Simulation summary

Si: silicon with 3 Si and 1 H added, in charge state +1, structure f4a220 was studied in PBEsol, where its energy relative to the initial configuration equals -0.72 eV. HfO2: monoclinic HfO2 with 1 Si added, and 1 Hf and 2 O removed, in charge state +2, structure ba4361 was studied in PBEsol, where its energy relative to the initial configuration equals -0.54 eV.